First-principles data

With ωB97M-V/SMD//B3LYP-D4 with no outer waters, we obtain for aqueous [Zr(C5H8NO2)(OH)3(H2O)] (distorted octahedral, singlet, ligand bound by 1 amine N and 1 carboxyl O; ligand, in any protonation state: L-prolinate) a Zr–O(carboxyl) Wiberg bond index of 0.48, a Zr–N(amine) Wiberg bond index of 0.31, a min. Zr–O(hydroxo) Wiberg bond order (WBO) of 0.85, a highest Wiberg bond index (WBI) between Zr and a hydroxide ligand of 0.88 and a Zr–OH2 Wiberg bond index of 0.25.